Simulation summary

## Ba₃LaNb₂O₉ (P-3m1)
r2SCAN results
average atomic basin volume of barium from Bader analysis: 23.6 Å³
average atomic basin volume of lanthanum from Bader analysis: 17.6 Å³
average atomic basin volume of niobium from Bader analysis: 9.4 Å³
average atomic basin volume of oxygen from Bader analysis: 14.1 Å³

## BaAg₆Sn₂ (P4/mmm)
r2SCAN results
imaginary part of the dielectric constant due to interband transitions at 0.5 eV: 42
imaginary part of the dielectric constant due to interband transitions at 0.75 eV: 48
imaginary part of the dielectric constant due to interband transitions at 1 eV: 32
imaginary part of the dielectric constant due to interband transitions at 1.25 eV: 26
imaginary part of the dielectric constant due to interband transitions at 1.5 eV: 15
imaginary part of the dielectric constant due to interband transitions at 2 eV: 17

## ordered Ga₀.₈Al₀.₂Sb (R3m)
r²SCAN+rVV10 results
E_f: -0.21 eV atom⁻¹

## AuCdSb (F-43m)
r2SCAN results
average atomic basin volume of gold from Bader analysis: 24.2 Å³
average atomic basin volume of cadmium from Bader analysis: 19.9 Å³
average atomic basin volume of antimony from Bader analysis: 27.9 Å³